## Heusler ZrPd₂Al (Fm3̄m)
PBEsol+SOC results
density of states within about 0.2 eV of the Fermi level: 0.690 states/eV per atom
mean Fermi velocity: 3.917 10⁵ m/s

## rhombohedral ZnIrF₆ (R3̄)
DFT (PBEsol) results
density of states within about 0.2 eV of the Fermi level: 0.846 states/eV per atom
spin polarisation near the Fermi level: -97.02 %
shear modulus (Hill average): 22.95 GPa
Young's modulus (Hill average): 56.12 GPa
elastic constant C11: 54.18 GPa
elastic constant C12: 6.46 GPa